Simulation summary

compound, system, method, remark, "binding energy of occupied level 11 (counted from the highest, with levels of like energy grouped) [eV]", "binding energy of occupied level 12 (counted from the highest, with levels of like energy grouped) [eV]", "binding energy of occupied level 13 (counted from the highest, with levels of like energy grouped) [eV]", "binding energy of occupied level 14 (counted from the highest, with levels of like energy grouped) [eV]"
gaseous Se(SiMe3)Cl, name: chloro(trimethylsilyl)selenium, G0W0@ωB97X-D3(BJ)//ωB97X-D3(BJ), not checked against measurements, 20.9, 22.4, 23.4, 25.6